rhombohedral RbNdS<sub>2</sub> in R-3m, #166, T = 600 K; r²SCAN+rVV10; 100 × F<sub>cubic</sub>/F<sub>harmonic</sub> at classical thermal displacements 30; percent 4-phonon contribution to τ⁻¹ of heat-carrying phonons 17; percent of lattice heat conduction due to interband phonon tunneling 6
Eu3(BO3)2 in C2/c, at 300 K; r2SCAN meta-GGA; 100 × F<sub>cubic</sub>/F<sub>harmonic</sub> at classical thermal displacements 15; percent 4-phonon contribution to τ⁻¹ of heat-carrying phonons 9; percent of lattice heat conduction due to interband phonon tunneling 10